First-principles data

## CsDyS4 in P4/nbm, Dy vacancy, in the growth that favours it most
r2SCAN+rVV10 with HSE06 band edges results
remark: further charges may be stable
formation energy ΔEf with the Fermi level at the center of the bandgap: 1.27 eV

## FeSbS in P21/c, S vacancy
r2SCAN with HSE06 band edges results
ZPL energy for electron capture by the +1 charge state: 0.68 eV
Franck–Condon shift for electron capture at charge +1: 0.20 eV
average vibrational quantum for electron capture by a centre of charge +1: 32 meV
lower limit on the Huang–Rhys factor for electron capture by a center of charge +1: 6.4
classical barrier for nonradiative electron capture in the +1 charge state: 0.29 eV
PL band maximum ħω_max for radiative capture of a CBM electron in charge state +1: 0.48 eV

## tetragonal ThCa2Si8O20 in I422, tetragonal, Er atom occupying a Ca lattice site
r2SCAN with HSE06 band edges results
number of unpaired non-4f electrons (q = +1): 0.00
number of unpaired non-4f electrons (q = 0): 1
number of unpaired non-4f electrons (q = -1): 0.00

## orthorhombic CuPtNiSc(0 0 1) in Pmmm, orthorhombic, ScNi-terminated, with PtCu beneath
DFT (r2SCAN) results
work function φ: 3.79 eV

## trirutile Ta2CrO6(0 0 1) in P4_2/mnm, tetragonal, terminated by a half-occupied layer of CrO2, with TaO2 beneath
DFT (r2SCAN) results
surface energy per unit area: 1.54 J/m2

## monoclinic MoDyO4Cl in C2/m, monoclinic, Mg atom occupying a Dy lattice site
r2SCAN with HSE06 band edges results
number of unpaired non-4f electrons (q = +1): 0.00
number of unpaired non-4f electrons (q = 0): 1
number of unpaired non-4f electrons (q = -1): 0.00

## orthorhombic BPS4 in I222, orthorhombic, S vacancy
r2SCAN+rVV10 with HSE06 band edges results
remark: further charges may be stable
ZPL energy for electron capture by the +1 charge state: 2.88 eV
Franck–Condon shift for electron capture at charge +1: 0.68 eV
average vibrational quantum for electron capture by a centre of charge +1: 49 meV
lower limit on the Huang–Rhys factor for electron capture by a center of charge +1: 13.9
classical barrier for nonradiative electron capture in the +1 charge state: 1.76 eV
PL band maximum ħω_max for radiative capture of a CBM electron in charge state +1: 2.19 eV

## monoclinic AsSF in P2_1/m, monoclinic, F on the S site, at the defect's most favorable μ limit
r2SCAN+rVV10 with HSE06 band edges results
formation energy ΔEf with the Fermi level at the center of the bandgap: 1.20 eV